Within r2SCAN meta-GGA, CdZn4Se4S in Imm2 is found to have an electron effective mass for density of states calculations of 0.13 mₑ, an effective density of states in the conduction band at 300 K of 1.2e+18 per cm³, an energy separation between the two lowest conduction bands of 1.93 eV, an effective mass of holes of 0.71 mₑ, a mh* (DOS) of 1.3 mₑ and an effective density of states at the valence band edge at 300 K of 3.9e+19 per cm³.
Within r2SCAN meta-GGA, TlGaSiO4 in P63 is found to have an electron effective mass for density of states calculations of 1.6 mₑ, an effective density of states in the conduction band at 300 K of 5.2e+19 per cm³, an energy separation between the two lowest conduction bands of 1.02 eV, an effective mass of holes of 5.3 mₑ, a mh* (DOS) of 15 mₑ and an effective density of states at the valence band edge at 300 K of 1.5e+21 per cm³.